[r²SCAN+D4] ordered Mg0.5Zn0.5KHF2 [I4/mmm]: mean atomic volume = 12.9 Å^3/atom
[PBEsol] Ca2PtAuP2 [Amm2]: mean atomic volume = 20.0 Å^3/atom
[SevenNet-l3i5 (machine-learned potential)] Mg5HgO6 [C2/m]: mean atomic volume = 10.7 Å^3/atom
[HSE03+SOC] Ti2WIn [P4/mmm], +2% [110] uniaxial strain: mean atomic volume = 17.5 Å^3/atom